Calculated properties

Sb$_2$Se [P4/nmm, #129]
functional: HSE06+D3(BJ)
incompressibility: 42 GPa

GaAl$_3$P$_3$As [Pmm2, #25]
functional: PET-OMAD-S (machine-learned potential)
incompressibility: 78 GPa

Pb4O2F2IBr [Cmm2]
functional: PBEsol
incompressibility: 36 GPa

CdZn3Te2S2 [Amm2]
functional: Stillinger-Weber (force field)
incompressibility: 77 GPa

Y$_2$NiAg [Amm2, #38]
functional: PET-OMat-S (machine-learned potential)
incompressibility: 70 GPa

CaRh$_3$SnGe [P$\bar{6}$m2, #187]
functional: HSE06
incompressibility: 136 GPa

TaRu$_2$Pt [I$\bar{4}$m2, #119]
functional: MACE-MPA-0 (machine-learned potential)
incompressibility: 280 GPa

V$_2$In$_3$ [C2/m, #12]
functional: HSE06
incompressibility: 89 GPa